Computed values

LiAlSi$_{7}$As$_{2}$ (C2/m, No. 12) by hybrid DFT (HSE06) => HSE06 BTE lattice thermal conductivity κ$_{L}$ in the best-conducting direction at room temperature 19.52 W/(m·K)
Li$_{2}$CuVSe$_{2}$S$_{2}$ (Cmm2, No. 35), temperature: 300 by hybrid DFT (HSE06) => HSE06 BTE lattice thermal conductivity κ$_{L}$ in the best-conducting direction at room temperature 8.15 W/(m·K), isotropic average of κ$_{l}$ at room temperature in the absence of isotopic disorder (HSE06 Boltzmann transport calculation) 4.55 W/(m·K), τ$_{4ph}$⁻¹/τ$_{tot}$⁻¹ for heat-carrying phonons at room temperature (HSE06, Boltzmann equation) 25.2 %, mean free path above which phonons carry half of the heat at room temperature (Boltzmann transport, HSE06) 56.0 nm, a-axis lattice thermal conductivity at room temperature (BTE, HSE06) 2.84 W/(m·K), HSE06-BTE κ$_{l}$ ∥ b at room temperature 2.49 W/(m·K)
ScIr(BO$_{3}$)$_{2}$ (R$\bar{3}$, No. 148), temperature: 300 by hybrid DFT (HSE06) => HSE06 BTE lattice thermal conductivity κ$_{L}$ in the best-conducting direction at room temperature 28.43 W/(m·K), isotropic average of κ$_{l}$ at room temperature in the absence of isotopic disorder (HSE06 Boltzmann transport calculation) 25.46 W/(m·K), τ$_{4ph}$⁻¹/τ$_{tot}$⁻¹ for heat-carrying phonons at room temperature (HSE06, Boltzmann equation) 2.5 %, mean free path above which phonons carry half of the heat at room temperature (Boltzmann transport, HSE06) 79.5 nm, a-axis lattice thermal conductivity at room temperature (BTE, HSE06) 28.43 W/(m·K), HSE06-BTE κ$_{l}$ ∥ b at room temperature 28.43 W/(m·K)
La$_{2}$ZnO$_{4}$ (Pnma, No. 62) by hybrid DFT (HSE06) => HSE06 BTE lattice thermal conductivity κ$_{L}$ in the best-conducting direction at room temperature 4.35 W/(m·K)
NaReN$_{2}$ (P6$_{3}$/mmc, No. 194), temperature: 300 by hybrid DFT (HSE06) => HSE06 BTE lattice thermal conductivity κ$_{L}$ in the best-conducting direction at room temperature 102.74 W/(m·K), isotropic average of κ$_{l}$ at room temperature in the absence of isotopic disorder (HSE06 Boltzmann transport calculation) 72.49 W/(m·K), τ$_{4ph}$⁻¹/τ$_{tot}$⁻¹ for heat-carrying phonons at room temperature (HSE06, Boltzmann equation) 13.2 %, mean free path above which phonons carry half of the heat at room temperature (Boltzmann transport, HSE06) 105.8 nm, a-axis lattice thermal conductivity at room temperature (BTE, HSE06) 102.74 W/(m·K), HSE06-BTE κ$_{l}$ ∥ b at room temperature 102.74 W/(m·K)
Ra2TiSi2O8 (P4bm), temperature: 300 by hybrid DFT (HSE06) => HSE06 BTE lattice thermal conductivity κ$_{L}$ in the best-conducting direction at room temperature 1.88 W/(m·K), isotropic average of κ$_{l}$ at room temperature in the absence of isotopic disorder (HSE06 Boltzmann transport calculation) 1.60 W/(m·K), τ$_{4ph}$⁻¹/τ$_{tot}$⁻¹ for heat-carrying phonons at room temperature (HSE06, Boltzmann equation) 12.2 %, mean free path above which phonons carry half of the heat at room temperature (Boltzmann transport, HSE06) 2.5 nm, a-axis lattice thermal conductivity at room temperature (BTE, HSE06) 1.88 W/(m·K), HSE06-BTE κ$_{l}$ ∥ b at room temperature 1.88 W/(m·K)
IrBO3 (R-3c), temperature: 300 by hybrid DFT (HSE06) => HSE06 BTE lattice thermal conductivity κ$_{L}$ in the best-conducting direction at room temperature 87.80 W/(m·K), isotropic average of κ$_{l}$ at room temperature in the absence of isotopic disorder (HSE06 Boltzmann transport calculation) 85.74 W/(m·K), τ$_{4ph}$⁻¹/τ$_{tot}$⁻¹ for heat-carrying phonons at room temperature (HSE06, Boltzmann equation) 2.8 %, mean free path above which phonons carry half of the heat at room temperature (Boltzmann transport, HSE06) 194.3 nm, a-axis lattice thermal conductivity at room temperature (BTE, HSE06) 87.80 W/(m·K), HSE06-BTE κ$_{l}$ ∥ b at room temperature 87.80 W/(m·K)
NiPd4O5 (P42/m), temperature: 300 by hybrid DFT (HSE06) (remark: without scattering by spins, k-mesh untested) => HSE06 BTE lattice thermal conductivity κ$_{L}$ in the best-conducting direction at room temperature 61.58 W/(m·K), isotropic average of κ$_{l}$ at room temperature in the absence of isotopic disorder (HSE06 Boltzmann transport calculation) 62.53 W/(m·K), a-axis lattice thermal conductivity at room temperature (BTE, HSE06) 55.11 W/(m·K), HSE06-BTE κ$_{l}$ ∥ b at room temperature 55.11 W/(m·K), lattice part of the thermal conductivity parallel to c at room temperature (Boltzmann transport theory, HSE06 hybrid DFT) 61.58 W/(m·K)
KMgAlAs$_{2}$ (P2/m, No. 10), temperature: 300 by hybrid DFT (HSE06) => HSE06 BTE lattice thermal conductivity κ$_{L}$ in the best-conducting direction at room temperature 6.45 W/(m·K), isotropic average of κ$_{l}$ at room temperature in the absence of isotopic disorder (HSE06 Boltzmann transport calculation) 4.38 W/(m·K), τ$_{4ph}$⁻¹/τ$_{tot}$⁻¹ for heat-carrying phonons at room temperature (HSE06, Boltzmann equation) 12.6 %, mean free path above which phonons carry half of the heat at room temperature (Boltzmann transport, HSE06) 26.4 nm, a-axis lattice thermal conductivity at room temperature (BTE, HSE06) 4.77 W/(m·K), HSE06-BTE κ$_{l}$ ∥ b at room temperature 6.45 W/(m·K)
ordered In$_{0.2}$Al$_{0.8}$N (P2$_{1}$, No. 4), temperature: 300, grain: 20 by hybrid DFT (HSE06) => HSE06 BTE lattice thermal conductivity κ$_{L}$ in the best-conducting direction at room temperature 80.47 W/(m·K), isotropic average of κ$_{l}$ at room temperature in the absence of isotopic disorder (HSE06 Boltzmann transport calculation) 70.55 W/(m·K), τ$_{4ph}$⁻¹/τ$_{tot}$⁻¹ for heat-carrying phonons at room temperature (HSE06, Boltzmann equation) 2.0 %, mean free path above which phonons carry half of the heat at room temperature (Boltzmann transport, HSE06) 883.6 nm, a-axis lattice thermal conductivity at room temperature (BTE, HSE06) 66.52 W/(m·K), HSE06-BTE κ$_{l}$ ∥ b at room temperature 80.47 W/(m·K)
Zn5Ga12O2N14 (Imm2), temperature: 300 by hybrid DFT (HSE06) => HSE06 BTE lattice thermal conductivity κ$_{L}$ in the best-conducting direction at room temperature 54.16 W/(m·K), isotropic average of κ$_{l}$ at room temperature in the absence of isotopic disorder (HSE06 Boltzmann transport calculation) 42.72 W/(m·K), τ$_{4ph}$⁻¹/τ$_{tot}$⁻¹ for heat-carrying phonons at room temperature (HSE06, Boltzmann equation) 3.9 %, mean free path above which phonons carry half of the heat at room temperature (Boltzmann transport, HSE06) 283.6 nm, a-axis lattice thermal conductivity at room temperature (BTE, HSE06) 54.16 W/(m·K), HSE06-BTE κ$_{l}$ ∥ b at room temperature 9.82 W/(m·K)
calcite-type AlBO$_{3}$, temperature: 300 by hybrid DFT (HSE06) => HSE06 BTE lattice thermal conductivity κ$_{L}$ in the best-conducting direction at room temperature 42.96 W/(m·K), isotropic average of κ$_{l}$ at room temperature in the absence of isotopic disorder (HSE06 Boltzmann transport calculation) 42.74 W/(m·K), τ$_{4ph}$⁻¹/τ$_{tot}$⁻¹ for heat-carrying phonons at room temperature (HSE06, Boltzmann equation) 3.0 %, mean free path above which phonons carry half of the heat at room temperature (Boltzmann transport, HSE06) 35.6 nm, a-axis lattice thermal conductivity at room temperature (BTE, HSE06) 42.96 W/(m·K), HSE06-BTE κ$_{l}$ ∥ b at room temperature 42.96 W/(m·K)
α-CuMoO$_{4}$, temperature: 300 by hybrid DFT (HSE06) (remark: without scattering by spins) => HSE06 BTE lattice thermal conductivity κ$_{L}$ in the best-conducting direction at room temperature 1.65 W/(m·K), isotropic average of κ$_{l}$ at room temperature in the absence of isotopic disorder (HSE06 Boltzmann transport calculation) 1.13 W/(m·K), a-axis lattice thermal conductivity at room temperature (BTE, HSE06) 1.65 W/(m·K), HSE06-BTE κ$_{l}$ ∥ b at room temperature 0.98 W/(m·K), lattice part of the thermal conductivity parallel to c at room temperature (Boltzmann transport theory, HSE06 hybrid DFT) 0.90 W/(m·K)
ordered CsBa$_{0.25}$Sr$_{0.75}$AsO$_{3}$ (R3, No. 146), temperature: 300 by hybrid DFT (HSE06) => HSE06 BTE lattice thermal conductivity κ$_{L}$ in the best-conducting direction at room temperature 0.43 W/(m·K), isotropic average of κ$_{l}$ at room temperature in the absence of isotopic disorder (HSE06 Boltzmann transport calculation) 0.42 W/(m·K), τ$_{4ph}$⁻¹/τ$_{tot}$⁻¹ for heat-carrying phonons at room temperature (HSE06, Boltzmann equation) 19.7 %, mean free path above which phonons carry half of the heat at room temperature (Boltzmann transport, HSE06) 8.3 nm, a-axis lattice thermal conductivity at room temperature (BTE, HSE06) 0.43 W/(m·K), HSE06-BTE κ$_{l}$ ∥ b at room temperature 0.43 W/(m·K)
ordered LuI$_{0.5}$Br$_{2.5}$ (Fdd2, No. 43), temperature: 300 by hybrid DFT (HSE06) => HSE06 BTE lattice thermal conductivity κ$_{L}$ in the best-conducting direction at room temperature 0.83 W/(m·K), isotropic average of κ$_{l}$ at room temperature in the absence of isotopic disorder (HSE06 Boltzmann transport calculation) 0.61 W/(m·K), τ$_{4ph}$⁻¹/τ$_{tot}$⁻¹ for heat-carrying phonons at room temperature (HSE06, Boltzmann equation) 24.7 %, mean free path above which phonons carry half of the heat at room temperature (Boltzmann transport, HSE06) 14.8 nm, a-axis lattice thermal conductivity at room temperature (BTE, HSE06) 0.66 W/(m·K), HSE06-BTE κ$_{l}$ ∥ b at room temperature 0.83 W/(m·K)
Cs$_{2}$Ga$_{2}$TaO$_{5}$(AsO$_{4}$) (P2$_{1}$/m, No. 11), temperature: 300 by hybrid DFT (HSE06) => HSE06 BTE lattice thermal conductivity κ$_{L}$ in the best-conducting direction at room temperature 1.48 W/(m·K), isotropic average of κ$_{l}$ at room temperature in the absence of isotopic disorder (HSE06 Boltzmann transport calculation) 1.18 W/(m·K), τ$_{4ph}$⁻¹/τ$_{tot}$⁻¹ for heat-carrying phonons at room temperature (HSE06, Boltzmann equation) 24.1 %, mean free path above which phonons carry half of the heat at room temperature (Boltzmann transport, HSE06) 6.6 nm, a-axis lattice thermal conductivity at room temperature (BTE, HSE06) 1.03 W/(m·K), HSE06-BTE κ$_{l}$ ∥ b at room temperature 1.48 W/(m·K)
Cu3Ta7O19 (P-1), temperature: 300 by hybrid DFT (HSE06) => HSE06 BTE lattice thermal conductivity κ$_{L}$ in the best-conducting direction at room temperature 4.12 W/(m·K), isotropic average of κ$_{l}$ at room temperature in the absence of isotopic disorder (HSE06 Boltzmann transport calculation) 3.45 W/(m·K), τ$_{4ph}$⁻¹/τ$_{tot}$⁻¹ for heat-carrying phonons at room temperature (HSE06, Boltzmann equation) 10.5 %, mean free path above which phonons carry half of the heat at room temperature (Boltzmann transport, HSE06) 7.7 nm, a-axis lattice thermal conductivity at room temperature (BTE, HSE06) 2.86 W/(m·K), HSE06-BTE κ$_{l}$ ∥ b at room temperature 3.20 W/(m·K)
Rb$_{2}$Pd$_{3}$Te$_{4}$ (Fmmm, No. 69), temperature: 300 by hybrid DFT (HSE06) => HSE06 BTE lattice thermal conductivity κ$_{L}$ in the best-conducting direction at room temperature 0.60 W/(m·K), isotropic average of κ$_{l}$ at room temperature in the absence of isotopic disorder (HSE06 Boltzmann transport calculation) 0.45 W/(m·K), τ$_{4ph}$⁻¹/τ$_{tot}$⁻¹ for heat-carrying phonons at room temperature (HSE06, Boltzmann equation) 23.0 %, mean free path above which phonons carry half of the heat at room temperature (Boltzmann transport, HSE06) 5.9 nm, a-axis lattice thermal conductivity at room temperature (BTE, HSE06) 0.60 W/(m·K), HSE06-BTE κ$_{l}$ ∥ b at room temperature 0.55 W/(m·K)
FeB$_{2}$P$_{3}$O$_{12}$ (C2, No. 5), temperature: 300 by hybrid DFT (HSE06) (remark: without scattering by spins) => HSE06 BTE lattice thermal conductivity κ$_{L}$ in the best-conducting direction at room temperature 4.82 W/(m·K), isotropic average of κ$_{l}$ at room temperature in the absence of isotopic disorder (HSE06 Boltzmann transport calculation) 4.62 W/(m·K), a-axis lattice thermal conductivity at room temperature (BTE, HSE06) 4.68 W/(m·K), HSE06-BTE κ$_{l}$ ∥ b at room temperature 4.82 W/(m·K), lattice part of the thermal conductivity parallel to c at room temperature (Boltzmann transport theory, HSE06 hybrid DFT) 4.30 W/(m·K)
ordered ZnSe$_{0.25}$S$_{0.75}$ (P$\bar{4}$3m, No. 215), temperature: 300 by hybrid DFT (HSE06) => HSE06 BTE lattice thermal conductivity κ$_{L}$ in the best-conducting direction at room temperature 20.14 W/(m·K), isotropic average of κ$_{l}$ at room temperature in the absence of isotopic disorder (HSE06 Boltzmann transport calculation) 21.31 W/(m·K), τ$_{4ph}$⁻¹/τ$_{tot}$⁻¹ for heat-carrying phonons at room temperature (HSE06, Boltzmann equation) 13.3 %, mean free path above which phonons carry half of the heat at room temperature (Boltzmann transport, HSE06) 245.5 nm, a-axis lattice thermal conductivity at room temperature (BTE, HSE06) 20.14 W/(m·K), HSE06-BTE κ$_{l}$ ∥ b at room temperature 20.14 W/(m·K)
LaZnPO (R-3m), temperature: 300 by hybrid DFT (HSE06) => HSE06 BTE lattice thermal conductivity κ$_{L}$ in the best-conducting direction at room temperature 9.77 W/(m·K), isotropic average of κ$_{l}$ at room temperature in the absence of isotopic disorder (HSE06 Boltzmann transport calculation) 8.62 W/(m·K), τ$_{4ph}$⁻¹/τ$_{tot}$⁻¹ for heat-carrying phonons at room temperature (HSE06, Boltzmann equation) 5.3 %, mean free path above which phonons carry half of the heat at room temperature (Boltzmann transport, HSE06) 76.0 nm, a-axis lattice thermal conductivity at room temperature (BTE, HSE06) 9.77 W/(m·K), HSE06-BTE κ$_{l}$ ∥ b at room temperature 9.77 W/(m·K)
KNiO$_{2}$ (C2/m, No. 12), temperature: 300 by hybrid DFT (HSE06) (remark: without scattering by spins) => HSE06 BTE lattice thermal conductivity κ$_{L}$ in the best-conducting direction at room temperature 13.68 W/(m·K), isotropic average of κ$_{l}$ at room temperature in the absence of isotopic disorder (HSE06 Boltzmann transport calculation) 6.06 W/(m·K), a-axis lattice thermal conductivity at room temperature (BTE, HSE06) 2.62 W/(m·K), HSE06-BTE κ$_{l}$ ∥ b at room temperature 1.45 W/(m·K), lattice part of the thermal conductivity parallel to c at room temperature (Boltzmann transport theory, HSE06 hybrid DFT) 13.68 W/(m·K)
wurtzite AlN (P63mc), temperature: 300 by hybrid DFT (HSE06) => HSE06 BTE lattice thermal conductivity κ$_{L}$ in the best-conducting direction at room temperature 343.38 W/(m·K), isotropic average of κ$_{l}$ at room temperature in the absence of isotopic disorder (HSE06 Boltzmann transport calculation) 333.08 W/(m·K), τ$_{4ph}$⁻¹/τ$_{tot}$⁻¹ for heat-carrying phonons at room temperature (HSE06, Boltzmann equation) 2.1 %, mean free path above which phonons carry half of the heat at room temperature (Boltzmann transport, HSE06) 259.4 nm, a-axis lattice thermal conductivity at room temperature (BTE, HSE06) 343.38 W/(m·K), HSE06-BTE κ$_{l}$ ∥ b at room temperature 343.38 W/(m·K) [experiment: thermal conductivity = 2.85 W/(cm K) (2H)]
CuCmO$_{2}$ (P6$_{3}$/mmc, No. 194), temperature: 300, grain: 50 by hybrid DFT (HSE06) (remark: without scattering by spins) => HSE06 BTE lattice thermal conductivity κ$_{L}$ in the best-conducting direction at room temperature 15.55 W/(m·K), isotropic average of κ$_{l}$ at room temperature in the absence of isotopic disorder (HSE06 Boltzmann transport calculation) 13.78 W/(m·K), a-axis lattice thermal conductivity at room temperature (BTE, HSE06) 12.86 W/(m·K), HSE06-BTE κ$_{l}$ ∥ b at room temperature 12.86 W/(m·K), lattice part of the thermal conductivity parallel to c at room temperature (Boltzmann transport theory, HSE06 hybrid DFT) 15.55 W/(m·K)
WMoGe2As2 (Cm), temperature: 300 by hybrid DFT (HSE06) => HSE06 BTE lattice thermal conductivity κ$_{L}$ in the best-conducting direction at room temperature 21.78 W/(m·K), isotropic average of κ$_{l}$ at room temperature in the absence of isotopic disorder (HSE06 Boltzmann transport calculation) 21.99 W/(m·K), τ$_{4ph}$⁻¹/τ$_{tot}$⁻¹ for heat-carrying phonons at room temperature (HSE06, Boltzmann equation) 2.4 %, mean free path above which phonons carry half of the heat at room temperature (Boltzmann transport, HSE06) 83.2 nm, a-axis lattice thermal conductivity at room temperature (BTE, HSE06) 21.20 W/(m·K), HSE06-BTE κ$_{l}$ ∥ b at room temperature 21.78 W/(m·K)
LuCuO$_{2}$ (R$\bar{3}$m, No. 166), temperature: 300 by hybrid DFT (HSE06) => HSE06 BTE lattice thermal conductivity κ$_{L}$ in the best-conducting direction at room temperature 34.94 W/(m·K), isotropic average of κ$_{l}$ at room temperature in the absence of isotopic disorder (HSE06 Boltzmann transport calculation) 27.74 W/(m·K), τ$_{4ph}$⁻¹/τ$_{tot}$⁻¹ for heat-carrying phonons at room temperature (HSE06, Boltzmann equation) 8.6 %, mean free path above which phonons carry half of the heat at room temperature (Boltzmann transport, HSE06) 225.4 nm, a-axis lattice thermal conductivity at room temperature (BTE, HSE06) 23.66 W/(m·K), HSE06-BTE κ$_{l}$ ∥ b at room temperature 23.66 W/(m·K)
LuCuO3 (Pnma) by hybrid DFT (HSE06) => HSE06 BTE lattice thermal conductivity κ$_{L}$ in the best-conducting direction at room temperature 9.67 W/(m·K)
Mg$_{8}$ZnV$_{6}$O$_{24}$ (I$\bar{4}$, No. 82), temperature: 300 by hybrid DFT (HSE06) => HSE06 BTE lattice thermal conductivity κ$_{L}$ in the best-conducting direction at room temperature 3.27 W/(m·K), isotropic average of κ$_{l}$ at room temperature in the absence of isotopic disorder (HSE06 Boltzmann transport calculation) 2.82 W/(m·K), τ$_{4ph}$⁻¹/τ$_{tot}$⁻¹ for heat-carrying phonons at room temperature (HSE06, Boltzmann equation) 4.9 %, mean free path above which phonons carry half of the heat at room temperature (Boltzmann transport, HSE06) 20.0 nm, a-axis lattice thermal conductivity at room temperature (BTE, HSE06) 3.27 W/(m·K), HSE06-BTE κ$_{l}$ ∥ b at room temperature 3.27 W/(m·K)
Cu$_{6}$TiGeTa$_{6}$O$_{22}$ (R$\bar{3}$, No. 148), temperature: 300 by hybrid DFT (HSE06) => HSE06 BTE lattice thermal conductivity κ$_{L}$ in the best-conducting direction at room temperature 1.54 W/(m·K), isotropic average of κ$_{l}$ at room temperature in the absence of isotopic disorder (HSE06 Boltzmann transport calculation) 1.47 W/(m·K), τ$_{4ph}$⁻¹/τ$_{tot}$⁻¹ for heat-carrying phonons at room temperature (HSE06, Boltzmann equation) 27.0 %, mean free path above which phonons carry half of the heat at room temperature (Boltzmann transport, HSE06) 1.6 nm, a-axis lattice thermal conductivity at room temperature (BTE, HSE06) 1.43 W/(m·K), HSE06-BTE κ$_{l}$ ∥ b at room temperature 1.43 W/(m·K)
CaCo2MnO6 (Cm), temperature: 300 by hybrid DFT (HSE06) (remark: without scattering by spins) => HSE06 BTE lattice thermal conductivity κ$_{L}$ in the best-conducting direction at room temperature 42.32 W/(m·K), isotropic average of κ$_{l}$ at room temperature in the absence of isotopic disorder (HSE06 Boltzmann transport calculation) 30.59 W/(m·K), a-axis lattice thermal conductivity at room temperature (BTE, HSE06) 42.31 W/(m·K), HSE06-BTE κ$_{l}$ ∥ b at room temperature 39.31 W/(m·K), lattice part of the thermal conductivity parallel to c at room temperature (Boltzmann transport theory, HSE06 hybrid DFT) 11.61 W/(m·K)
K6NaCaSc(CN2)6 (R3m), temperature: 300 by hybrid DFT (HSE06) => HSE06 BTE lattice thermal conductivity κ$_{L}$ in the best-conducting direction at room temperature 1.00 W/(m·K), isotropic average of κ$_{l}$ at room temperature in the absence of isotopic disorder (HSE06 Boltzmann transport calculation) 0.89 W/(m·K), τ$_{4ph}$⁻¹/τ$_{tot}$⁻¹ for heat-carrying phonons at room temperature (HSE06, Boltzmann equation) 40.1 %, mean free path above which phonons carry half of the heat at room temperature (Boltzmann transport, HSE06) 3.6 nm, a-axis lattice thermal conductivity at room temperature (BTE, HSE06) 1.00 W/(m·K), HSE06-BTE κ$_{l}$ ∥ b at room temperature 1.00 W/(m·K)
Cu2Pt2O3 (I41/amd), temperature: 300 by hybrid DFT (HSE06) => HSE06 BTE lattice thermal conductivity κ$_{L}$ in the best-conducting direction at room temperature 32.26 W/(m·K), isotropic average of κ$_{l}$ at room temperature in the absence of isotopic disorder (HSE06 Boltzmann transport calculation) 31.63 W/(m·K), τ$_{4ph}$⁻¹/τ$_{tot}$⁻¹ for heat-carrying phonons at room temperature (HSE06, Boltzmann equation) 16.3 %, mean free path above which phonons carry half of the heat at room temperature (Boltzmann transport, HSE06) 124.0 nm, a-axis lattice thermal conductivity at room temperature (BTE, HSE06) 32.26 W/(m·K), HSE06-BTE κ$_{l}$ ∥ b at room temperature 32.26 W/(m·K)